{"formula": "MoRu4Co", "sg": "P-6m2", "case": "(11-20) surface, 8.1 Å film", "xc": "DFT-PBEsol", "workfunction [eV]": 4.4}
{"formula": "LaRhSb2", "case": "(100) film, about 13 Å thick (on the ordered crystal's own axes), with Ce for the outermost La", "xc": "DFT-PBEsol", "⟨d_NN⟩ [Å]": 2.823, "geometric thickness (center to center of the outermost atoms) [Å]": 11.28, "nearest-neighbour distance from a substitution site to the rest of the slab [Å]": 3.002}